Calculated properties

AsH3 on the clean bixbyite In2O3(111) surface, coverage 0.56 per nm², intact by r2SCAN+rVV10 (remark: at best metastable, as a reacted form is lower in r2SCAN+rVV10) -> minimum As-In distance between adsorbate As and surface In 2.97 Å, maximum change in As–H bond length upon adsorption -0.016 Å